- AlN(101̄0) with 1 ML NH₂ atop surface Al and 1 ML H atop surface N (one per site), band of the bend of NH bonded to Al and Hf (the higher in wavenumber of 2 such; one mode per cell) at the reacting site after the step N-H* + Hf(NEtMe)4 → N-Hf(NEtMe)3* + HNEtMe, 0.9 nm² cell: r2SCAN+rVV10 (remark: not checked against measurements; noisy force constants; the product may have lower forms) infrared intensity (per cell, field normal to the surface) 76 km/mol
- a-In-Ga-Zn-O (In:Ga:Zn = 3:1:2) containing an H_i defect, mean over sites: HSE06 hybrid DFT (remark: a learned potential made the glass; not checked against measurements) lowest single-hop barrier (charge +1, the proton moves to another O) 0.70 eV
- reaction Cu(iPr-amd)* → Cu(CH3CH(CH2)NC(CH3)NCH(CH3)CH3)* + H* on Al-terminated θ-CuAl2(001) precovered with 21.9 Cu per nm², 1.83 nm² cell, iPr-amd: N,N'-diisopropylacetamidinate: r2SCAN+rVV10//rev-vdW-DF2 (remark: the same calculation in rev-vdW-DF2 missed its lab check on clean surfaces' barriers; the surface itself rearranges; the layer rearranges into a lower form than its reference; counts from the reactant's rearranged layer; the top may be too high, as its layer is in a higher form than the reactant's; the layer is metastable) activation barrier from the adsorbed reactant 1.10 eV
- Nb2N [P-31m], H trapped at a vacancy of Nb, H next to 3 Nb and 1 N, including the vacancy's formation, H taken from H2 gas, removed Nb referred to the pure element: PBEsol on rescaled r2SCAN geometries (remark: not checked against measurements) solution energy (without zero-point energy) 2.61 eV, solution energy (with zero-point energy from r2SCAN) 2.67 eV